Simulation summary

Q: What does DFT (LDA) give for a neutral H interstitial in YPdAs2 (C2/m) (32-atom cell, from the pure elements) (remark: doubtful: it includes the strain energy of another functional's geometry)?
A: The ΔEf is 0.2 eV.

Task: estimate the DFT-PBEsol result for a neutral germanium interstitial (Ge_i) in KGeCl3 (P-1, No. 2) (vs. pure elements, 30 atoms/cell).
Answer: ΔEf 1.9 eV

Task: estimate the DFT-PBEsol result for a neutral vanadium-site vacancy (v_V) (next to 5 Ru and 9 V) in V2Ru (P-3m1, No. 164) (36-atom simulation cell, V-rich chemical potentials).
Answer: ΔEf 3.1 eV

Task: estimate the DFT-PBEsol result for a neutral magnesium-site vacancy (V_Mg) in MgCdZn2Te4 (R3m, No. 160) (vs. pure elements, 32 atoms/cell) (remark: doubtful).
Answer: ΔEf 3.3 eV

Q: What does DFT (LDA) give for a neutral Cu-on-Y antisite (12-fold site) in Y5AgCu2 (I4/mcm) (32-atom cell, from the pure elements) (remark: doubtful: it includes the strain energy of another functional's geometry)?
A: The ΔEf is 1.3 eV.

Task: estimate the DFT-r2SCAN result for a neutral Hg vacancy (next to 4 S) in Hg2Zn4S3Se3 (P1) (24-atom cell, from the pure elements).
Answer: ΔEf 2.7 eV

Task: estimate the PET-OMat-S (machine-learned potential) result for neutral antisite zinc on the magnesium sublattice (Zn_Mg) in MgZn5S5Se (P3m1, No. 156) (vs. pure elements, 48 atoms/cell).
Answer: ΔEf 1.2 eV

Q: What does DFT-r2SCAN give for a neutral cobalt-site vacancy (V_Co) in MgCoF5 (C2/c, No. 15) (vs. pure elements, 28 atoms/cell) (remark: not the ground state)?
A: The ΔEf is 10.2 eV.

Q: What does DFT-r2SCAN give for neutral antisite cadmium on the ytterbium sublattice (Cd_Yb) in YbCu4Cd (F-43m, No. 216) (vs. pure elements, 24 atoms/cell) (remark: doubtful)?
A: The ΔEf is 1.4 eV.

Task: estimate the MACE-MPA-0+D3(BJ) (machine-learned potential) result for a neutral cesium interstitial (Cs_i) in Cs2CuAuI6 (I4/mmm, No. 139) (vs. pure elements, 30 atoms/cell).
Answer: ΔEf -1.6 eV

Task: estimate the DFT-PBEsol result for a neutral Ti vacancy (site 3 of 3) in Ti5Ga2N3 (R-3m) (40-atom cell, from the pure elements).
Answer: ΔEf 3.3 eV

Q: What does AM05 give for a neutral calcium interstitial (Ca_i) in CaAg2SnS4 (I-42m, No. 121) (vs. pure elements, 32 atoms/cell) (remark: doubtful: it includes the strain energy of another functional's geometry)?
A: The ΔEf is -1.9 eV.

Task: estimate the PET-OMAD-S (machine-learned potential) result for a neutral hafnium interstitial (Hf_i) in HfTi3N (Pmn2_1, No. 31) (vs. pure elements, 30 atoms/cell).
Answer: ΔEf 3.1 eV

Q: What does r2SCAN+D3(BJ)-ATM give for a neutral Sc interstitial in Sc3RuGa3Ge2 (P31m) (54-atom cell, from the pure elements)?
A: The ΔEf is 2.9 eV.

Q: What does PET-MAD-S 1.6 (machine-learned potential) give for neutral carbon in an interstitial position (C_i) in MgY3Sc3Se8 (R-3m, No. 166) (vs. pure elements, 30 atoms/cell)?
A: The ΔEf is 2.3 eV.

Q: What does DFT-HSE06 give for a neutral tellurium-site vacancy (V_Te) (4-fold site) in Sc3Te4 (Pbam, No. 55) (28-atom simulation cell, Sc-rich chemical potentials) (remark: doubtful: it includes the strain energy of another functional's geometry)?
A: The ΔEf is 1.5 eV.

Q: What does DFT (LDA) give for a neutral oxygen-site vacancy (V_O) in BaAu2O2 (I4_1/amd, No. 141) (vs. pure elements, 30 atoms/cell) (remark: doubtful: it includes the strain energy of another functional's geometry)?
A: The ΔEf is 2.7 eV.

Task: estimate the DFT-r2SCAN result for a neutral Si vacancy (site 1 of 2) in SnGe11Si2 (Cm) (42-atom cell, from the pure elements) (remark: doubtful).
Answer: ΔEf 2.5 eV

Q: What does MS-PBEl give for a neutral Se vacancy (site 3 of 3) in Hf2TiSe3Te3 (P3m1) (36-atom cell, from the pure elements) (remark: doubtful: it includes the strain energy of another functional's geometry)?
A: The ΔEf is 3.7 eV.

Q: What does MACE-MPA-0 (machine-learned potential) give for a neutral P-on-Sb antisite in Sr4SbP2 (I-42d) (28-atom cell, from the pure elements)?
A: The ΔEf is 0.1 eV.

Task: estimate the r2SCAN+SOC result for neutral nitrogen in an interstitial position (N_i) in CsCl-type CaPd (32-atom simulation cell, Ca-rich chemical potentials) (remark: doubtful: it includes the strain energy of another functional's geometry).
Answer: ΔEf -0.3 eV

Task: estimate the DFT-PBEsol result for a neutral calcium interstitial (Ca_i) in Ca6Mg2N (Fm-3m, No. 225) (vs. pure elements, 36 atoms/cell) (remark: doubtful).
Answer: ΔEf 2.5 eV

Q: What does DFT-PBEsol give for neutral antisite gold on the palladium sublattice (Au_Pd) (next to 3 Au, 4 Pd and 5 Pt) in Pt3Pd4Au (C2/m, No. 12) (vs. pure elements, 32 atoms/cell)?
A: The ΔEf is 0.1 eV.

Task: estimate the r2SCAN+SOC result for a neutral Sr vacancy (site 2 of 2) in Sr3HfNb2O9 (P4/mmm) (30-atom cell, from the pure elements) (remark: doubtful: it includes the strain energy of another functional's geometry).
Answer: ΔEf 2.7 eV